Computed values

- hydroxylated monoclinic HfO2 (001) facet with 7.6 μ-OH groups per nm², surface O atom (bonded to H and 2 Hf, and to Ti of the adsorbate; 0.1 Å above the adsorbate-free surface's top heavy atom) beside the adsorbed product of the step O-H* + Ti(OiPr)4 → O-Ti(OiPr)3* + iPrOH, coverage 0.95 per nm²: r²SCAN+rVV10 (remark: the product may have lower forms) O–H bond length 0.96 angstrom, smallest bond length d(O–Hf) 2.18 angstrom, O-Hf bond length (max) 2.33 angstrom, surface–adsorbate O–Ti bond length 2.11 angstrom